Computed values

| compound | theory | remark | result |
|---|---|---|---|
| gas-phase reaction GeH3(NHtBu) → GeH3 + NHtBu | a collision-limit estimate on CCSD(T)//PBE0-D3(BJ) | not checked against measurements | log10 of an upper bound on the high-pressure rate constant in s⁻¹ (200 °C) -17.2; log10 of an upper bound on the high-pressure rate constant in s⁻¹ (300 °C) -11.0; log10 of an upper bound on the high-pressure rate constant in s⁻¹ (400 °C) -6.5 |
| gas-phase reaction BBr3(PH3) → BBr3 + PH3 | a collision-limit estimate on ωB97M(2)//PBE0-D3(BJ) | not checked against measurements | log10 of an upper bound on the high-pressure rate constant in s⁻¹ (200 °C) 12.8 |